Computed values

| formula | space group | system | functional | remark | result | experiment |
|---|---|---|---|---|---|---|
| ZrOs2 | P63/mmc | (10-11)-oriented surface | r²SCAN | - | surface energy γ 2.74 J/m2 | - |
| AgTeO3 | P21/m | - | HSE06 | - | calculated smallest direct band-gap energy Eg,dir 2.89 eV; calculated band gap with SOC 2.68 eV | - |
| Sr3ZnON2 | P4/mmm | - | r2SCAN+rVV10 | - | bulk modulus B0 81 GPa | - |
| Hf2Ge | Pnma | - | r²SCAN | the magnetic order is undecided | site magnetic moment (max.) 0.19 μB; μ0M 0.00 T; magnitude of the spin polarization at the Fermi level 0.00 %; lowest energy among non-FM spin configurations, referenced to FM -2 meV per magnetic atom | - |
| Tl2PbBe2F8 | R-3m | (11-20) surface, against: GaAs | band alignment (HSE06, as a correction to r2SCAN+rVV10) | the crystal distorts in a learned potential | HSE06 conduction band offset relative to GaAs 1.44 eV; HSE06 VBO for holes coming from GaAs 2.77 eV; lowest carrier injection barrier from GaAs calculated with the HSE06 hybrid functional 1.44 eV | - |
| ScAl(BO3)2 | R-3 | (10-14)-oriented surface | r2SCAN+rVV10 | - | E_vac − E_CBM (semilocal DFT) 2.89 eV; ionisation energy I at the semilocal level 7.89 eV | - |
| ordered MgSe0.5S0.5 | P-4m2 | P_i center | the study of a defect (r2SCAN, against HSE06's band edges) | - | E_f(defect) at EF = (EV + EC)/2 for the most favorable chemical potentials 3.08 eV; interstitial E_f at EF = Eg/2 (elemental chemical potential) 3.08 eV | - |
| RaBa(O2)2 | Cmmm | - | r2SCAN+rVV10 | - | E_form -2.10 eV/atom | - |
| Cd2Nb2O7 | Fd-3m | - | a search for surface states (r2SCAN) | a learned potential puts a cut that couldn't be used 0.16 J/m² lower; the crystal distorts in a learned potential | calculated band gap narrowing due to unoccupied surface states 0.00 eV; calculated band gap narrowing due to occupied surface states 0.80 eV; calculated total extent of surface states into the band gap 0.80 eV | - |
| BaZn2O3 | Immm | gap: HSE06, wavelength: 589, thickness: 500 | an independent-particle absorption spectrum (r2SCAN, shifted to HSE06's gap) | - | calculated energy of the absorption threshold above the fundamental gap 0.62 eV; refractive index at 589 nm 2.05; birefringence value (Δn) at λ = 589 nm 0.011 | - |
| chalcopyrite CuAlSe2 | I-42d | - | r2SCAN+rVV10 | - | mass density 4.83 g/cm^3; energy above the convex hull of competing phases -35 meV/atom; E_coh per atom 4.06 eV/atom | density = 4.7 g/cm³ (chalcopyrite) |
| orthorhombic LaYO3 | Pnma | - | an optimally tuned hybrid with spin-orbit coupling | - | calculated energy gap 6.98 eV | - |
| Ba23Sr8LaO32 | P4/mmm | - | r2SCAN0 | - | calculated energy gap 0.00 eV | - |
| corundum-type Mg4Ta2O9 | P-3c1 | - | r²SCAN | - | elongation of the equilibrium crystal habit 1; flatness of the equilibrium crystal habit 1.052; surface area fraction of the dominant form on the equilibrium crystal shape 45 %; weighted surface energy of the Wulff shape 1.31 J/m2; formation energy of a 5 nm nanoparticle -2.983 eV/atom; sphericity (Wulff construction) 0.92 | - |
| La2ZnO4 | Pnma | - | G0W0@r2SCAN | - | calculated smallest vertical QP gap minus fundamental QP gap (G₀W₀ without e–h interaction) 0.06 eV | - |
| Ga2Si2O7 | P21/c | - | r²SCAN | without LO-TO splitting | highest-frequency Γ mode without LO–TO splitting 1197 cm^-1 | - |
| Fe5Zn4 | I4/mmm | - | r²SCAN | - | magnetic moment 1.44 μB per atom | - |
| rock-salt LaTe | Fm-3m | temperature: 1500, phases: crystal | r2SCAN+rVV10 | - | mean atomic volume of the crystalline phase from first-principles MD at 1500 K 35.80 Å³/atom | - |
| Nowotny phase Nb5Si3N | - | (21-32)-oriented surface | r²SCAN | - | surface energy γ 2.39 J/m2 | - |
| RbCu3S2 | C2/m | - | HSEsol | - | E_form -0.62 eV/atom | - |
| Zr3O | R32 | P_i center | r²SCAN | - | Eb of one added P atom 1.80 eV; relaxation volume of one P interstitial 15.9 Å3; change in the cell's net magnetic moment due to a single phosphorus interstitial 0.00 μB | - |
| NbPd2Pt | Pmmn | (021)-oriented surface | r²SCAN | - | surface energy γ 1.98 J/m2 | - |
| NbNi3 | Pmmn | (100)-oriented surface, spin polarization neglected | r2SCAN+rVV10 | - | surface energy γ 2.71 J/m2 | - |
| AgGe3S8F48 | C2/m | - | r2SCAN+rVV10 | the magnetic order is undecided | site magnetic moment (max.) 0.33 μB; μ0M 0.01 T; lowest energy among non-FM spin configurations, referenced to FM 0.0 meV per magnetic atom | - |
| Sr3Ga4O9 | P-1 | - | HSE06 with spin-orbit coupling where it matters, over all directions | - | conduction-band effective mass 0.39 m_e | - |
| Ca3SnTe4 | P4/mmm | V_Sn^{0} center, Sn-rich chemical potentials | r²SCAN | - | formation energy 0.65 eV | - |
| OsMo17N36 | Cm | (010)-oriented surface | r²SCAN | - | work function 4.47 eV | - |
| BaAg2Mn(AsO4)2 | P-3 | - | r2SCAN+rVV10 | - | V/N 13.7 Å³/atom | - |
| TiSn2O4 | P42/mbc | - | r²SCAN | - | ion-clamped dielectric constant (r²SCAN) 6.58 | - |
| YNi6Si4 | P-6m2 | (10-11) surface, no spin | r²SCAN | - | surface energy γ 1.87 J/m2 | - |
| MnSeO3 | Pnma | - | r²SCAN | - | E_form -1.33 eV/atom | MnSeO3 (amorphous): formation enthalpy = -165.9 kcal/mol (298 K, solution calorimetry) |
| La4Sn5Si2 | P2/m | - | r²SCAN | - | magnetic moment 0.00 μB per atom | - |